compound	space group	system	theory	remark	result	measured
PbGe$_3$	P$\bar{4}$m2	+1% biaxial strain parallel to (110), zero out-of-plane strain	MGGAC	-	N(E) within ~0.2 eV of E$_F$ 0.024 states/eV per atom	-
MgCd3Te4	P-4m2	-	MACE-MPA-0 (machine-learned potential)	-	cell volume per atom 36.3 Å3/atom	-
tetragonal beta-Bi$_2$O$_3$	-	-	WC	-	computed lowest direct bandgap 1.748 eV	band gap 2.58 eV (β, tetragonal)
Ag$_6$AlSn$_3$	Cm	-	TM	doubtful	N(E) within ~0.2 eV of E$_F$ 0.301 states/eV per atom	-
Ge$_3$Cl$_4$Br$_2$	P$\bar{3}$m1	lattice fixed to that of Sn$_3$Cl$_4$Br$_2$	HSE06	-	computed band-gap energy 2.91 eV	-
Os2Ir	C2/m	-	PET-OMat-S (machine-learned potential)	-	B$_0$ 362 GPa	-
PtGeS	Pca2$_1$	-	LDA	-	electron effective mass 0.22 m_0	-
CuPt-ordered GaP$_{0.5}$As$_{0.5}$	-	external pressure of 1 GPa	r2SCAN	-	lowest zone-center optical phonon frequency (negative if imaginary) 72.68 cm⁻¹	-
FeCo$_3$Pt	P2$_1$/m	biaxially strained by -0.75% in the (001) plane	PBEsol+DMFT	-	long-time d-shell moment in the paramagnet (maximum over sites) 2.079 Bohr magnetons; largest instantaneous d-shell moment m$_{inst}$ 2.527 Bohr magnetons	-
Cr$_2$AlInSe$_6$	Cm	↑↓↑↓ spin stacking of (001) planes	r2SCAN+rVV10	-	volumetric mass density 5.163 g/cm3; mean nearest-neighbor separation 2.482 Å	-
TaNbO4	R3m	-	r2SCAN+D3(BJ)	-	N(E) within ~0.2 eV of E$_F$ 0.885 states/eV per atom	-
CuAgAsO$_3$	Pc	-	BEEF-vdW	doubtful	orientationally averaged effective hole mass (harmonic average) 3.175 m_0	-
TaMoSi$_3$C$_5$	R3m	-	SCAN+rVV10	doubtful: it includes the strain energy of another functional's geometry	heat of formation 0.08 eV atom⁻¹	-
C16H8S3	P212121	-	SevenNet-l3i5+D3(BJ) (machine-learned potential)	-	heat of formation 0.03 eV atom⁻¹	-
LuSiO	R-3m	-	SevenNet-0 (machine-learned potential)	-	lowest zone-center optical phonon frequency (negative if imaginary) 84.21 cm⁻¹	-
SNF$_3$	Pnma	external pressure of 6 GPa	HSE06+D3	-	cell volume per atom 11.8 Å3/atom	-
La$_2$Zn$_5$Ga$_3$	P$\bar{4}$m2	-	r2SCAN	-	B$_0$ 78 GPa	-
Zr$_3$S$_2$Se$_2$Te$_2$	P3m1	ordered, space group P3m1, 17% unlike pairs	rev-vdW-DF2	-	computed band-gap energy 0.00 eV	-
Mn$_5$MoSi$_2$	P$\bar{4}$m2	-	PBEsol	-	net spin moment 0.00 μB/atom	-
MgYRh$_2$Ga$_2$	P$\bar{3}$m1	-	LDA	-	N(E) within ~0.2 eV of E$_F$ 0.326 states/eV per atom	-
Na3Li3Zn2NiO6	P31m	-	MN15-L	-	net spin moment 0.13 μB/atom	-
CaFeSb2	P4/nmm	-	PBEsol	-	N(E) within ~0.2 eV of E$_F$ 0.719 states/eV per atom; maximum site-projected spin moment 1.682 Bohr magnetons; uniaxial magnetocrystalline anisotropy constant K$_u$ (positive for easy axis) -0.510 MJ/m³; orbital moment of the most magnetic element 0.096 Bohr magnetons	-
Mg$_2$MnN$_3$	P$\bar{1}$	-	HSE06	-	maximum site-projected spin moment 1.709 Bohr magnetons	-
MoSn$_2$S$_2$Se$_4$	P3m1	external pressure of 1.5 GPa	rev-vdW-DF2	-	N(E) within ~0.2 eV of E$_F$ 0.220 states/eV per atom	-